Simulation summary

According to DFT (r2SCAN), Cu₂CeLiP₂ (#164) has a total magnetic moment per atom of 0.16 μB/atom. According to r2SCAN+rVV10 shifted to the HSE06 gap, C₂₀H₁₂Cl₂N₂ (#2) has a RI (long-wavelength limit) of 1.93, an optical dielectric constant of 3.71, a refractive index at 589 nm of 2.03, an optical anisotropy Δn in the long-wavelength limit of 0.544, a birefringence at 589 nm of 0.693 and an Abbe number (νd) of 10. At the DFT (r2SCAN) level, K2Na4Ge2O7 (P21) shows an effective mass of holes at an angle of 3° to [101] of 15 m_0. According to DFT (r2SCAN), NiMnTa₄ (#97) has a Ta magnetic moment of -0.10 μ_B, a Mn magnetic moment of 2.05 μ_B and a Ni magnetic moment of 0.05 μ_B. According to DFT (r2SCAN), Al₉Fe₂ (#14) has an average Fe Bader charge of -5.34 e and an average Al Bader charge of 1.19 e. At the hybrid DFT (HSE06) level, strontium bromapatite (Sr₅P₃O₁₂Br) shows a calculated band gap of 6.71 eV. At the DFT (r2SCAN) level, PtCoFe (#194) shows a width of the photon-energy range with hyperbolic dispersion of 0.00 eV and a ⟨ε2^inter⟩ (800–2500 nm) of 25. At the r2SCAN+U+rVV10 level, RbKMn2Br6 (C2/c) shows a magnitude of the K quadrupole coupling constant of 1.09 MHz, a K NQR frequency ν_NQR (highest line) of 0.616 MHz, a Vzz(Mn) of 3.37 ×10²¹ V/m², an EFG asymmetry parameter η at the Mn site of 0.90, a magnitude of the Mn quadrupole coupling constant of 26.9 MHz and a Mn NQR frequency ν_NQR (highest line) of 7.23 MHz.